Computed values

MnSi2 (P4/mmm) / r²SCAN / formation energy from the elements -0.19 eV atom⁻¹
Zn5In2S8 (I-4m2) / Boltzmann equation in r²SCAN / Wigner coherence term as a fraction of the total lattice thermal conductivity at 300 K (r2SCAN, Boltzmann transport) 1.62 % / ratio of κL in the most conductive direction to that in the least conductive at 300 K (Boltzmann transport, r²SCAN) 1.08 / r2SCAN BTE phonon thermal conductivity κph in the direction of poorest heat conduction at 300 K 9.65 W m⁻¹ K⁻¹ / average phonon linewidth-to-frequency ratio at 300 K from the Boltzmann transport equation with r2SCAN 1.58 % / mean κ_lat at T = 300 K obtained by solving the phonon Boltzmann equation with r2SCAN force constants 9.90 W m⁻¹ K⁻¹
Ba2AgScO4 (#123) / HSE06 / highest Γ-point phonon frequency without LO–TO splitting (HSE06) 603 cm^-1 / HSE06 differential Raman cross section per unit volume of the most intense peak above 50 cm⁻¹ 143.9 10⁻⁹ per cm and steradian / HSE06 differential Raman cross section per unit volume summed over all non-LO lines above 50 cm⁻¹ 245.2 10⁻⁹ per cm and steradian / area of the most intense Raman band as a percentage of the total spectral area (HSE06) 59 % / position of the strongest Raman peak (HSE06) 603 cm^-1
Nd6Zn5 (#139) / PBEsol (remark: 4f moments left out) / magnetic moment per atom 0.00 μB per atom